DFT results

PET-OMat-S (machine-learned potential) gives GaAl6N3As4 (space group C2/m) a formation energy of -0.4 eV per atom.